compound	case	theory	remark	C_Q (e²qQ/h) of ¹¹⁵In [MHz]
a-InGaZnO (In:Ga:Zn = 2:1:1)	In atom (bonded to 6 O; 3.84 Å from the defect) at interstitial H (charge -1; as H on metal; nearest metals Ga at 1.6 Å, In at 2.1 Å, Ga at 2.9 Å, Ga at 3.3 Å and Ga at 3.7 Å)	LAK on r2SCAN geometries	such values missed their lab check, which had only other elements; a learned potential made the glass; usually not the lowest form at this charge; includes a lasting rearrangement of the glass; the sign means little, as η is near 1	-108
a-InGaZnO (In:Ga:Zn = 1:3:2)	In atom (bonded to 6 O; 3.90 Å from the defect) at interstitial H (charge +1; as a hydroxyl; nearest metals Ga at 2.4 Å, Ga at 2.5 Å, Ga at 2.5 Å, Ga at 2.7 Å and In at 3.2 Å)	LAK on r2SCAN geometries	such values missed their lab check, which had only other elements; a learned potential made the glass	-255